Simulation summary

Stillinger-Weber (force field) gives Zn$_{3}$CdS$_{4}$ (P$\bar{4}$3m) a bulk modulus B$_{0}$ of 85 GPa.
PET-OMat-S (machine-learned potential) gives Al2InB3SbAs5 (Cm) a bulk modulus B$_{0}$ of 75 GPa.